DFT results

BF3 adsorbed on amorphous SiO2 with 4.1 Si-CH3 per nm² (coverage 0.69 per nm², intact) was studied in r2SCAN+rVV10 (remark: one small patch, and a learned potential made the glass; at best metastable, as a reacted form is lower in r2SCAN+rVV10), where its surface deformation energy equals 0.04 eV, its distortion energy of the adsorbate, E_dist,ads equals 0.08 eV, its interaction energy of adsorbate and substrate frozen in their adsorbed geometries equals -0.57 eV, its E_ads,nl (nonlocal dispersion part of the adsorption energy) equals -0.23 eV, its change in zero-point energy upon adsorption equals 0.02 eV and its highest-frequency harmonic mode of the adsorbate equals 1421 1/cm.